DFT results

| Crystal | Symmetry | Case | Method | Remark | Result |
|---|---|---|---|---|---|
| cubic Cs2SeCl6 (cesium hexachloroselenate) | Fm-3m | (110) face, 7.3 Å film | HSE12s | - | theoretical band gap Eg 3.78 eV |
| pyrochlore scandium disilicate | - | - | rSCAN | - | harmonic mean of the directional hole effective masses 1.406 mₑ |
| monoclinic Mg2Si3O8 | C2/m | - | SevenNet-l3i5 (machine-learned potential) | - | Hill-averaged shear modulus GH 80.26 GPa; VRH Young's modulus 208.0 GPa; isotropic Poisson ratio (VRH) 0.296; polycrystalline P-wave velocity 8.773 km/s; transverse acoustic velocity vT in polycrystalline form 4.722 km/s; θD^el 747.5 K |
| cubic RuV15 | Pm-3m | neutral vanadium vacancy (Vac_V) (site 2 of 4), 32-atom cell | HSE06 | - | DOS within ~0.4 eV of EF 1.033 states/eV per atom |
| PtPbAsO6 | P312 | - | WC | - | DOS within ~0.4 eV of EF 0.388 states/eV per atom |
| monoclinic SnCdAsSb(010) | Cc | 9.0 Å film | GGA-PBEsol | - | ionization energy 4.80 eV |
| tetragonal Al2NiTa | P4/mmm | - | GGA-PBEsol | - | DOS within ~0.2 eV of EF 0.455 states/eV per atom; Fermi-surface average of vF 4.357 10⁵ m/s; Hill-averaged shear modulus GH 86.80 GPa; VRH Young's modulus 222.6 GPa; second-order elastic constant C11 298.9 GPa; second-order elastic constant C12 92.52 GPa |
| orthorhombic ordered Ga0.25Al0.75P | Pmm2 | Sn incorporated on the Al sublattice (SnAl) (site 1 of 2), 1 in 12 | HSE06 | - | theoretical largest energy gap near the Fermi level 2.192 eV; theoretical E_LUMO − E_HOMO 0.000 eV |
| TiNiSi2 | - | (100) film, about 11 Å thick (on the ordered crystal's own axes), with Ta for the outermost Ti | GGA-PBEsol | - | electron work function 4.67 eV |
| trigonal Sn3In3Au3Pd(11-20) | P3m1 | 6.7 Å film | HISS | doubtful: it includes the strain energy of another functional's geometry | surface energy 0.78 J/m2 |
| In4SbSe3 | I4/mmm | neutral Se vacancy (site 1 of 2), 32-atom cell, from the pure elements | HSE06 | doubtful: it includes the strain energy of another functional's geometry | defect formation enthalpy ΔHf 1.63 eV |
| orthorhombic Pd3Ni2Fe3 | Cmmm | - | EAM (force field) | - | atomic volume 12.8 A^3/atom |
| trigonal PdTiTe4 | P-3m1 | neutral Ti-on-Pd antisite defect (TiPd), 24-atom cell | r2SCAN+rVV10 | - | DOS within ~0.4 eV of EF 0.579 states/eV per atom |
| orthorhombic MgCa2S3(010) | Immm | 13.8 Å film | r²SCAN | - | surface energy 0.46 J/m2 |
| cubic Cs2SiH6 | Fm-3m | neutral interstitial H (H_i), 36-atom cell, from the pure elements | mBEEF | doubtful: it includes the strain energy of another functional's geometry | defect formation enthalpy ΔHf 1.34 eV |
| tetragonal ordered Ga0.5Al0.5Sb(110) | I-42d | 13.0 Å film | GGA-PBEsol | - | CBM depth below vacuum 4.12 eV |
| tetragonal RuWTi2(110) | P4/mmm | 6.5 Å film | MACE-MPA-0 (machine-learned potential) | - | surface energy 2.46 J/m2 |
| tetragonal Mn2Sr2OSe2F2 | I4/mmm | S incorporated on the Se sublattice (SSe), 1 in 8 | SOGGA | - | net magnetic moment of the simulation cell (spin only) 0.000 Bohr magnetons; largest atomic spin magnetic moment 4.154 Bohr magnetons |
| tetragonal AgLaOSe | P4/nmm | - | MACE-MPA-0 (machine-learned potential) | - | Hill-averaged shear modulus GH 31.50 GPa; VRH Young's modulus 81.93 GPa; second-order elastic constant C11 134.5 GPa; second-order elastic constant C12 49.77 GPa; second-order elastic constant C13 46.91 GPa; second-order elastic constant C33 80.28 GPa |
| Hf2ZnC | P63/mmc | (10-10) surface, 14.0 Å film | HSE06 | - | DOS within ~0.2 eV of EF 0.436 states/eV per atom |
| Pt3Sn2 | Cmcm | neutral H interstitial, 30-atom cell | r²SCAN | - | maximum host-atom displacement 0.207 Å |
| trigonal BiSnSe | P3m1 | - | r²SCAN | - | theoretical E_LUMO − E_HOMO 0.174 eV |
| CuBiHfS4 | Imma | Ti substituting for Hf, 1 in 4 | HSE06 | - | substitution energy 1.07 eV |
| tetragonal Al2CoFeMn2 | P4mm | - | GGA-PBEsol | - | DOS within ~0.4 eV of EF 0.757 states/eV per atom; spin polarisation near the Fermi level -5.08 %; Hill-averaged shear modulus GH 116.4 GPa; VRH Young's modulus 290.4 GPa; largest atomic spin magnetic moment 2.127 Bohr magnetons; ΔE_mix vs. P4/nmm MnFeAl and P4/nmm MnCoAl -17.42 meV atom⁻¹ |
| rhombohedral ZrCrCN(11-20) | R3m | 6.3 Å film | LDA | not the ground state; doubtful: it includes the strain energy of another functional's geometry | surface energy 2.84 J/m2 |
| monoclinic BiTaO4 (bismuth tantalate) | Cm | (010) face, 7.9 Å film | r²SCAN | - | CBM depth below vacuum 3.32 eV |
| tetragonal HgCu2SiSe4 | I-42m | neutral interstitial Hg (Hg_i), 32-atom cell, from the pure elements | PET-OMAD-S (machine-learned potential) | doubtful | defect formation enthalpy ΔHf 2.21 eV |
| α-beryllium bromide | - | Se incorporated on the Br sublattice (SeBr), 12.5% Se | rev-vdW-DF2 | - | net magnetic moment of the simulation cell (spin only) 1 Bohr magnetons; largest atomic spin magnetic moment 0.464 Bohr magnetons |
| Co2CuAl2 | I4/mmm | neutral Cu vacancy, 25-atom cell | GGA-PBEsol | - | DOS within ~0.4 eV of EF 0.749 states/eV per atom; spin polarisation near the Fermi level -50.67 %; net magnetic moment of the simulation cell (spin only) 11.99 Bohr magnetons; largest atomic spin magnetic moment 1.261 Bohr magnetons |
| triclinic Ir2Y5 | P-1 | Ru incorporated on the Ir sublattice (RuIr), 1 in 8 | HSE06 | - | DOS within ~0.4 eV of EF 0.740 states/eV per atom |
| rhombohedral TlSbO3 | R-3 | neutral Tl vacancy (VTl), 30-atom cell, from the pure elements | SevenNet-l3i5 (machine-learned potential) | - | defect formation enthalpy ΔHf 1.89 eV |
| Sr4Ag | Pm-3m | neutral N interstitial, 35-atom cell | GGA-PBEsol | - | DOS within ~0.4 eV of EF 0.918 states/eV per atom |